First-principles data

Compound	Symmetry	Case	Method	Remark	Activation energy for net-transport (non-tracer) diffusion of Si along the c axis at 300 °C [eV]	log10 D_Si (cm²/s) at 100 °C, ∥ c, net transport, not tracer	log10 D_Si (cm²/s) at 300 °C, ∥ c, net transport, not tracer	log10 D_Si (cm²/s) at 400 °C, ∥ c, net transport, not tracer
Rh2Si	Pnma	0.2 atomic percent excess rhodium	RPBE + transition-state theory with r²SCAN vibrations	the same calculation in r2SCAN missed its lab check on diffusion in compounds; a lower path may exist	3.09	-44.0	-29.7	-25.6